Calculations on GaF$_{3}$ (R$\bar{3}$c, no. 167) with DFT (PBEsol) yield an elastic constant C44 of 66.37 GPa, a highest zone-centre vibration of the computed cell of 639.1 cm⁻¹, a Poisson's ratio (Hill average) of 0.088, a longitudinal speed of sound in a polycrystal of 4.731 km/s, a transverse speed of sound in a polycrystal of 3.180 km/s and an elastic Debye temperature of 455.2 K.